Calculated properties

Compound  Space group  System  Functional  Remark  Result
MnFePt2Ni2  P1  -  PBEsol  -  density of states N(E) averaged over approximately EF ± 0.4 eV 1.316 states/eV per atom; max. atomic spin moment ms 2.887 μ_B
Sc5Pd2As  Fmmm  neutral Sc vacancy (11-fold site), 32-atom cell  r2SCAN  -  density of states N(E) averaged over approximately EF ± 0.4 eV 0.860 states/eV per atom
CuInAl₄O₈  F-43m  neutral Al_In defect, calculated in a cell of 56 atoms  HISS  doubtful  calculated width of the largest electronic gap close to EF 2.553 eV
La₃SeO₃  R-3  -  r2SCAN  -  calculated width of the largest electronic gap close to EF 2.534 eV; calculated gap between the highest occupied and lowest unoccupied levels 0.301 eV
In₂HfSe₃  P2₁/m  2D form, 2-layer slab  HSE06  -  E_vac − E_CBM 3.41 eV
Sr₃VN₃  Cmcm  neutral Vac_N defect (site 1 of 2), calculated in a cell of 28 atoms  HSE06  -  calculated width of the largest electronic gap close to EF 0.645 eV; calculated gap between the highest occupied and lowest unoccupied levels 0.645 eV; net magnetic moment of the simulation cell (spin only) 1 μ_B
Hf₂TaSe₆  -  neutral Ta_Hf defect in a sheet, calculated in a cell of 36 atoms  optB86b-vdW  -  WF 5.21 eV
Cd₂GeSe₄(101) surface  I-42m  d_slab = 10.5 Å  PET-MAD-S 1.6 (machine-learned potential)  -  γ_surf 0.28 J m⁻²